Calculated properties

| Crystal | Functional | Remark | Result | experiment |
|---|---|---|---|---|
| Na(110) on Ta-ended Ta2B(001) (CuAl2 structure) | r2SCAN+rVV10 | - | work of separation (WoS) 1.55 J/m²; work of adhesion (limited to the metal's work of cohesion) 0.53 J/m²; contact angle θ 0 °; equilibrium interfacial distance d<sub>0</sub> 2.88 angstrom | - |
| Fm-3m TbAs(100) on a R-3 La<sub>4</sub>Ti<sub>3</sub>O<sub>12</sub>(0001) substrate | r2SCAN+rVV10 | this method failed a lab check: work of separation | work of interfacial separation 0.82 J/m² | - |
| Rh(111)/La<sub>2</sub>O<sub>3</sub>(0001) stack | r2SCAN+rVV10 | this method failed a lab check: a work of adhesion's change between two substrates | work of separation (WoS) 1.36 J/m²; work of adhesion (limited to the metal's work of cohesion) 1.36 J/m²; contact angle θ 119 ° | - |
| Zr(0001)/BaO-terminated BaSnO<sub>3</sub>(001) stack | r2SCAN+rVV10 | this method failed its lab check | work of separation (WoS) 1.47 J/m²; work of adhesion (limited to the metal's work of cohesion) 1.47 J/m²; contact angle θ 104 ° | - |
| P6<sub>3</sub>/mmc Zr(0001) on a Pnnm PtGe<sub>2</sub>(110) substrate | r2SCAN+rVV10 | - | work of interfacial separation 3.41 J/m²; shortest film–substrate distance 2.66 angstrom; contact potential -0.18 eV | - |
| Au(001)/BP(110) stack | r2SCAN+rVV10 | this method failed its lab check | work of separation (WoS) 1.86 J/m²; work of adhesion (limited to the metal's work of cohesion) 1.86 J/m²; contact angle θ 70 ° | - |
| Ti(0001)/BaF<sub>2</sub>(110) stack | r2SCAN+rVV10 | this method failed a lab check: a work of adhesion's change between two substrates | work of separation (WoS) 0.88 J/m²; work of adhesion (limited to the metal's work of cohesion) 0.88 J/m²; contact angle θ 129 ° | - |
| Ir(001)/TiO2-terminated BaTiO<sub>3</sub>(001) stack | r2SCAN+rVV10 | this method failed a lab check: a work of adhesion's change between two substrates | work of separation (WoS) 1.88 J/m²; work of adhesion (limited to the metal's work of cohesion) 1.88 J/m²; contact angle θ 118 ° | - |
| I4<sub>1</sub>md NbP(103) on a Pm-3m ThTe(110) substrate | r2SCAN+rVV10 | - | work of interfacial separation 2.09 J/m²; shortest film–substrate distance 2.72 angstrom; contact potential 2.38 eV | - |
| Pm-3m CoAl(111) on a Pnma CaH<sub>2</sub>(001) substrate | r2SCAN+rVV10 | this method failed a lab check: work of separation | work of interfacial separation 2.25 J/m² | - |
| Pmc2<sub>1</sub> AlInN<sub>2</sub>(110) [wurtzite (10-10)] on a Fmmm Rb<sub>2</sub>P<sub>3</sub>(111) substrate | r2SCAN+rVV10 | - | work of interfacial separation 0.75 J/m²; shortest film–substrate distance 1.73 angstrom; potential step due to the interface dipole 1.72 eV | - |
| Pnma GdGaO<sub>3</sub>(100) on a Pnma YScO<sub>3</sub>(100) substrate | r2SCAN+rVV10 | - | work of interfacial separation 3.31 J/m²; shortest film–substrate distance 1.98 angstrom; potential step due to the interface dipole 0.64 eV | - |
| Pm-3m VTc(100) on a Pm-3n Mo<sub>3</sub>Si(100) substrate | r2SCAN+rVV10 | - | work of interfacial separation 4.98 J/m²; shortest film–substrate distance 2.36 angstrom; contact potential -0.07 eV | - |
| Au(111)/Li<sub>3</sub>PO<sub>4</sub>(110) stack | r2SCAN+rVV10 | this method failed a lab check: a work of adhesion's change between two substrates | work of separation (WoS) 0.43 J/m²; work of adhesion (limited to the metal's work of cohesion) 0.43 J/m²; contact angle θ 130 ° | - |
| R3m BaTiO<sub>3</sub>(11-20) on a P6<sub>3</sub>/mmc CaIn<sub>2</sub>P<sub>2</sub>(10-10) substrate | r2SCAN+rVV10 | - | work of interfacial separation 0.51 J/m²; shortest film–substrate distance 2.20 angstrom; potential step due to the interface dipole -0.30 eV | - |
| Ni(001)/tetragonal zirconia-structured ZrO<sub>2</sub>(001) stack | r2SCAN+rVV10 | this method failed a lab check: a work of adhesion's change between two substrates | work of separation (WoS) 1.76 J/m²; work of adhesion (limited to the metal's work of cohesion) 1.76 J/m²; contact angle θ 113 ° | Ni on ZrO2: work of adhesion 0.9 J/m² (liquid metal) |
| Ca(001)/Ta<sub>2</sub>C(01−12) stack | r2SCAN+rVV10 | - | work of separation (WoS) 1.99 J/m²; work of adhesion (limited to the metal's work of cohesion) 1.10 J/m²; contact angle θ 0 °; equilibrium interfacial distance d<sub>0</sub> 2.05 angstrom | - |
| Pm-3m TbZn(110) on a Fm-3m SrF<sub>2</sub>(111) substrate | r2SCAN+rVV10 | this method failed a lab check: work of separation | work of interfacial separation 0.81 J/m² | - |
| Na(110) on Sn-ended Zr2SnC(0001) (211 MAX structure) | r2SCAN+rVV10 | - | work of separation (WoS) 1.65 J/m²; work of adhesion (limited to the metal's work of cohesion) 0.53 J/m²; contact angle θ 0 °; equilibrium interfacial distance d<sub>0</sub> 2.53 angstrom | - |
| P-3m1 Ta<sub>2</sub>C(01-11) on a C2/m NbSb<sub>2</sub>(20-1) substrate | r2SCAN+rVV10 | - | work of interfacial separation 2.45 J/m²; shortest film–substrate distance 2.57 angstrom; contact potential -0.28 eV | - |
| Fm-3m ThP(100) on P63/mmc PtSn(10-10) | r2SCAN+rVV10 | - | work of interfacial separation 1.68 J/m²; shortest film–substrate distance 2.59 angstrom; contact potential -1.62 eV | - |
| P6/mmm YGa<sub>2</sub>(10-11) on a P31c Si<sub>3</sub>N<sub>4</sub>(10-10) substrate | r2SCAN+rVV10 | this method failed a lab check: work of separation | work of interfacial separation 2.19 J/m² | - |
| F-43m GaP(100) on Fd-3m MgIn2S4(100) | r2SCAN+rVV10 | - | work of interfacial separation 2.27 J/m²; shortest film–substrate distance 2.32 angstrom; potential step due to the interface dipole 0.38 eV | - |
| P6<sub>3</sub>/mmc C(0001) on a Fd-3m Ge(100) substrate | r2SCAN+rVV10 | this method failed a lab check: work of separation | work of interfacial separation 0.23 J/m² | - |